## SnPtSSe3 (P3m1), neutral Cu interstitial, 24-atom cell, from the pure elements
vdW-DF-cx results
remark: doubtful: it includes the strain energy of another functional's geometry
energy of formation: 0.84 eV

## Pt3S2Se4 (C2/m), neutral S-on-Pt antisite (site 2 of 2), 27-atom cell, from the pure elements
PBE results
remark: doubtful: it includes the strain energy of another functional's geometry
energy of formation: 1.96 eV

## BaSrTa2O6 (P4/mmm, #123), neutral missing Ta atom (VTa), 30-atom supercell, referenced to the pure elements
r2SCAN results
energy of formation: 0.32 eV

## ZrWCB (R3m, #160), neutral W self-interstitial (W_i), 28-atom supercell, referenced to the pure elements
PBE results
remark: doubtful
energy of formation: 7.69 eV

## Tc2Al (I4/mmm, #139), neutral interstitial H (H_i), supercell size: 27 atoms, chemical potential limit: Al-rich
PBE results
remark: doubtful: it includes the strain energy of another functional's geometry
energy of formation: 0.74 eV

## BaCd2Sb2 (P-3m1, #164), neutral missing Ba atom (VBa), 30-atom supercell, referenced to the pure elements
PET-OMat-S (machine-learned potential) results
energy of formation: 3.54 eV

## ordered Sn0.5Ge0.5O2 (Cmmm, #65), neutral Sn-on-Ge antisite defect (SnGe), 24-atom supercell, referenced to the pure elements
SevenNet-l3i5 (machine-learned potential) results
energy of formation: -0.07 eV

## HfZrGeTiO8 (I-4, #82), neutral Zr-on-Ge antisite defect (ZrGe), 60-atom supercell, referenced to the pure elements
r2SCAN results
energy of formation: -4.68 eV

## BeTiB (P-6m2, #187), neutral missing Ti atom (VTi), 24-atom supercell, referenced to the pure elements
PBEsol results
remark: doubtful: it includes the strain energy of another functional's geometry
energy of formation: 6.13 eV

## ZrMoS4 (Pmma, #51), neutral missing S atom (VS) (next to 1 Mo and 2 Zr), 24-atom supercell, referenced to the pure elements
MACE-MPA-0 (machine-learned potential) results
remark: doubtful: it includes the strain energy of another functional's geometry
energy of formation: 2.23 eV

## BAlSb2 (R3m), neutral Cu interstitial, 28-atom cell, from the pure elements
MACE-MPA-0 (machine-learned potential) results
energy of formation: 0.68 eV

## Ga3Al5P4Sb4 (R3m), neutral Al vacancy (site 3 of 5), 48-atom cell, from the pure elements
SevenNet-0+D3(BJ) (machine-learned potential) results
energy of formation: 1.86 eV